DFT results

Q³ α-cristobalite SiO2(101) surface (4.9 SiOH nm⁻²), band of the skeletal bend at C bonded to three C and Ru (mixed with the skeletal bend at Ru bonded to five C and two O; the 4th highest in wavenumber of 4 such; one mode per cell) at the reacting site after the step O-H* + Ru(EtCp)(dmpd) → O-Ru(dmpd)* + EtCpH (dmpd = 2,4-dimethylpentadienyl), slab model with a cell area of 1.6 nm²; PBEsol (remark: such values missed their lab check in r2SCAN+rVV10; the product may have lower forms); harmonic vibrational frequency 413 cm-1